Calculated properties

α-cristobalite SiO₂(101) with a single-silanol density of 4.9 nm⁻², band of the bend of OH bonded to Hf and Si (one mode per cell) at the reacting site after the step In-O-H* + HfCl4 → In-O-HfCl3* + HCl (earlier: InMe3 binds at O-H and loses Me as CH4, then H2O replaces the grafted group's Me with OH, releasing CH4 (twice)), 1.6 nm² cell by rev-vdW-DF2 (remark: not checked against measurements; the product may have lower forms) => infrared intensity per cell for polarization perpendicular to the surface 78 km/mol
Si(001)-(2×1):H surface, band of the bend of SiH bonded to two Si (mixed with the bend of H bonded to two Si; the lower in wavenumber of 2 such; one mode per cell) at the reacting site after the step H* + H* → H2(g) (with both atoms from the first of two neighbouring top atoms that aren't dimerised (SiH-H and SiH-H); each site atom also has an outer H), 2.4 nm² cell by r²SCAN+rVV10 (remark: not checked against measurements; the product may have lower forms) => infrared intensity per cell for polarization perpendicular to the surface 0.1 km/mol